RbCu₄S₃ (P4/mmm) | r2SCAN | crystallographic density Dx 5.04 g/cc | E_hull (compound itself excluded from the hull) 10 meV atom⁻¹ | cohesive energy per atom 3.67 eV atom⁻¹ | DOS(EF) 0.47 per eV per atom; vs measured: density = 4.975 g/cm³ (tetragonal, X-ray density)
Hg₅As₂I₄ (P2₁) | r2SCAN+rVV10 | electron density-of-states effective mass 0.12 mₑ | minimum directional electron effective mass 0.12 mₑ | electron effective mass in the heaviest direction 0.13 mₑ | vertical energy gap from the conduction band edge to the next band up 1.64 eV | m*_DOS,h 3.71 mₑ | hole effective mass in the lightest direction 1.69 mₑ
CH₂N₂ (Fdd2) | r2SCAN | electronic contribution to the dielectric constant 3.93 | frequency of the softest optical mode at the Brillouin-zone center 369 cm^-1 | maximum zone-center phonon frequency with LO-TO splitting 3466 cm^-1 | average frequency of the IR-active modes 565 cm^-1
K₂TlInTe₄ (I4̄2m) | r2SCAN | electronic contribution to the dielectric constant 8.25